CrO2Cl2 + BCl3 → CrO(BCl2O)Cl3 addition transition state in the gas phase, reaction step 2 of 2 on the singlet potential energy surface by ωB97X-D3(BJ) => length of the B–Cl bond that is cleaved in the reaction 2.26 Å, Mayer bond index of the B-Cl bond that the reaction cleaves 0.42, Cr-Cl internuclear distance for the bond formed in going from reactants to products 2.32 Å, Mayer bond order (MBO) of the Cr–Cl bond created during the reaction 0.90, B-O internuclear distance for the bond formed in going from reactants to products 1.43 Å, Mayer bond order (MBO) of the B–O bond created during the reaction 0.96
the reactant complex of the gas-phase ligand exchange InHCl2 + BH3 → InH2Cl + BH2Cl, singlet by ωB97X-D3(BJ) => B-Cl internuclear distance for the bond formed in going from reactants to products 3.99 Å, Mayer bond order (MBO) of the B–Cl bond created during the reaction 0.00
the reactant complex of the gas-phase ligand exchange TaHCl4 + BH3 → TaH2Cl3 + BH2Cl, singlet by ωB97X-D3(BJ) => B-Cl internuclear distance for the bond formed in going from reactants to products 3.29 Å, Mayer bond order (MBO) of the B–Cl bond created during the reaction 0.00